amorphous Al2O3 with 7.2 OH per nm², carrying the product of O-H* + Ru(EtCp)(dmpd) → O-Ru(EtCp)* + Hdmpd, H2 adsorbed, 1.11 nm² cell by r²SCAN+rVV10 (remark: a bond of the adsorbed molecule is much longer than in the gas; one patch of a glass that a learned potential made; the slab has a lower form) → shortest distance from the molecule's H to the surface's Ru 1.68 Å, elongation of the molecule's most stretched H-H bond on adsorption 21 %, net Bader charge of the adsorbed molecule -0.05 e
clean Ru(0001), tris(acetylacetonato)ruthenium adsorbed on a full inhibitor layer of bis(dimethylamino)dimethylsilane (bound by SiMe2(NMe2)2 → SiC6H17N2* + ½ H2; 1.9 per nm²), less one molecule per cell,, 1.57 nm² supercell by r²SCAN+rVV10 (remark: it binds more strongly between the inhibitors) → shortest distance from the molecule's H to the surface's Ru 2.66 Å, height of the precursor's Ru above the undisturbed layer's top heavy atom 1.8 Å, net Bader charge of the adsorbed molecule -0.25 e